{"formula": "InGaZnO4 (amorphous, low density, 4.75 g/cm³)", "case": "Zn atom (bonded to 3 O at 1.80 to 1.97 Å), defect-free quenched configuration #6", "xc": "r2SCAN", "remark": "such values missed their lab check; a learned potential made the glass", "C_Q(⁶⁷Zn) [MHz]": 52.0, "EFG asymmetry parameter η": 0.79}
{"formula": "Si at the Σ13 (320)[001] symmetric tilt grain boundary in fcc Cu", "case": "one solute atom per 0.69 nm²", "xc": "PBEsol", "remark": "the same calculation in r2SCAN missed its lab check", "impurity segregation energy from substitutional solution in bulk copper, energetically most favourable site (negative if bound) [eV]": -0.31}
{"formula": "La2Au", "sg": "Pnma", "case": "r2SCAN structure, axes b < a < c", "xc": "PBEsol", "ballistic-limit conductance per cross-sectional area, current crossing the (111) plane [×10¹⁵ S/m²]": 0.392}
{"formula": "gaseous VBr3", "xc": "PBE0-D3(BJ)", "dipole moment [D]": 0.62, "energy of the highest occupied molecular orbital [eV]": -7.67, "calculated HOMO/LUMO gap, ΔEH-L [eV]": 3.67, "zero-point energy (ZPE) [kJ/mol]": 7.1, "S°(298 K) [J/(mol K)]": 371, "strongest IR band position (harmonic) [cm^-1]": 358}